Simulation summary

Q: What does r2SCAN give for ZrTa2Si6 [C222]?
A: The energy of formation is -0.5 eV per atom.

Q: What does LAK give for CsKSiF₆ [F4̄3m, No. 216]?
A: The volume is 17 Å³ per atom.

Task: estimate the PBEsol result for the (11-20) surface of millerite (NiS) [R3m] (18.8 Å film).
Answer: work function 5.2 eV

Q: What does PBEsol give for a CoPd(112̄0) slab [P6̄m2, No. 187] (film 8.0 angstroms in thickness)?
A: The surface energy is 2.1 J/m².

Q: What does LAK give for an ordered Sn₀.₂₅Si₀.₂₅Ge₀.₅(112̄0) slab [R3m, No. 160] (H-capped slab of thickness 6.3 Å) (remark: doubtful: it includes the strain energy of another functional's geometry)?
A: The surface energy relative to the bulk and H2 molecules is 0.149 J/m².

Q: What does SevenNet-0 (machine-learned potential) give for a neutral Mo-on-W antisite in WMoN2 [P63/mmc] (32-atom cell, from the pure elements)?
A: The defect formation energy is -0.5 eV.

Q: What does RPBE give for SrCdSbF [P4/nmm, No. 129]?
A: The energy of formation is -1.8 eV per atom.

Task: estimate the WC result for AlInGa2O6 [R3] (remark: doubtful: it includes the strain energy of another functional's geometry).
Answer: energy of mixing from InGaO3 and AlGaO3 in the R-3 structure 25.87 meV/atom

Task: estimate the PBE result for a Mg₃P₂(112̄0) slab [P3̄m1, No. 164] (film 8.3 angstroms in thickness) (remark: doubtful: it includes the strain energy of another functional's geometry).
Answer: surface energy 0.8 J/m²

Q: What does PBE+U give for substitutional N on the O site (N_O) (site 2 of 4) in ordered Ba₀.₅Sr₀.₅TiO₃ [Amm2, No. 38] (doped with 8.33% nitrogen)?
A: The net spin moment of the cell is 0.999 μB and the largest spin moment on one atom is 0.476 μB.

Q: What does r2SCAN give for Si substituting for Ga in Th2GaH4 [I4/mcm] (1 in 6)?
A: The lattice constant a is 7.537 Å, the lattice constant c is 6.524 Å, the mean distance from the doped site to its 18 nearest neighbours is 3.157 Å and the change in volume per atom is -0.474 %.

Q: What does PBEsol give for a PbSnSSe(112̄0) slab [R3m, No. 160] (film 4.2 angstroms in thickness)?
A: The surface energy is 0.2 J/m².